{"formula": "D019 TiAl3", "xc": "N12-SX", "calculated energy gap [eV]": 0.0, "expt.": "TiAl3 (phase not stated): band gap 0 eV (metallic, no gap)"}
{"formula": "Sn3Se2I2", "sg": "C2/m", "xc": "LDA", "remark": "doubtful: it relaxed to a cell whose proportions differ from the given one's by over 8%", "ΔHf [eV atom⁻¹]": -0.5}
{"formula": "InCl2I", "sg": "C2/m", "xc": "rVV10", "volume [Å³/atom]": 36}
{"formula": "ScGeSb", "sg": "P4/nmm", "xc": "r2SCAN", "phonon resistivity ρph perpendicular to c at T = 300 K [μΩ-cm]": 24.95, "300 K lattice-scattering resistivity along c [μΩ-cm]": 94.70, "electron-phonon coupling parameter": 0.827, "electronic mean free path at T = 300 K [nm]": 3.909}
{"formula": "In4As3Sb", "sg": "R3m", "case": "-1% biaxial strain in the (0001) plane", "xc": "r2SCAN", "lowest zone-center optical phonon frequency (negative if imaginary) [cm⁻¹]": 31.11}
{"formula": "HfZr4Au", "sg": "P4/mmm", "xc": "r2SCAN", "density of electronic states g(E) within roughly 0.4 eV on either side of the Fermi level [states/eV per atom]": 1.058, "largest normal-mode wavenumber at the simulation cell's Brillouin-zone center [cm⁻¹]": 204.8}
{"formula": "Co2PtNiAl2", "sg": "P4mm", "xc": "BEEF-vdW", "lowest zone-center optical phonon frequency (negative if imaginary) [cm⁻¹]": 105.6}
{"formula": "Sc8Zr2ZnHg", "sg": "I4/mmm", "case": "-2% uniaxial strain along [110]", "xc": "r2SCAN", "lattice parameter a [Å]": 4.535, "lattice constant c [Å]": 26.68, "D_calc [g/cm^3]": 4.892, "average nearest-neighbour interatomic distance [Å]": 3.074, "min. Zn–1NN distance [Å]": 2.966, "longest Zn bond length in the first coordination shell [Å]": 3.231}